Simulation summary

Task: estimate the DFT (r2SCAN) result for RaRh$_{4}$Ge$_{3}$ in P4/mmm, no. 123.
Answer: atomic volume 20 Å^3/atom

Q: What does DFT (r2SCAN) give for PdPtSi$_{3}$ in P6$_{3}$mc, no. 186?
A: The atomic volume is 16 Å^3/atom.